With HSE06, we obtain for trigonal SnVS₂Se₂ [P-3m1, trigonal] (remark: doubtful) a calculated band gap of 0.5 eV.